We ran PET-MAD-S 1.6+D3(BJ) (machine-learned potential) on Al5 As3 P2 (I-4m2) and found that its softest optical mode frequency at q = 0 (negative if unstable) is 79.15 cm⁻¹.